DFT results

Within r²SCAN+rVV10, the reaction Ga(CH3)2* + H* → GaCH3* + CH4(g) (elimination from an adsorbed fragment; the group's CH3 leaves with the other site's H) at two bonded surface atoms (Ge-Ga(CH3)2 and Ge-H) on silicon (110) passivated with hydrogen except at the sites involved (1.25 nm² surface cell) is found to have a change in outward dipole moment per cell from the initial surface to the transition state of 0.30 e Å, a net charge on the reacting Ge atom from Hirshfeld population analysis of the transition state of -0.05 e, a net charge on the reacting H atom from Hirshfeld population analysis of the transition state of 0.00 e, a net charge on the reacting Ga atom from Hirshfeld population analysis of the transition state of 0.37 e, a net charge on the reacting C atom from Hirshfeld population analysis of the transition state of -0.18 e and a net change over the step in the simulation cell's out-of-plane dipole (positive outwards, initial surface to final surface, any gas-phase product removed) of 0.22 e Å.